Simulation summary

| Compound | Space group | Case | Functional | Remark | Defect formation energy [eV] |
|---|---|---|---|---|---|
| AlRh2Mg | Fm-3m | neutral C_i defect, 32-atom supercell, referenced to the pure elements | MS-PBEl | doubtful: it includes the strain energy of another functional's geometry | 3.25 |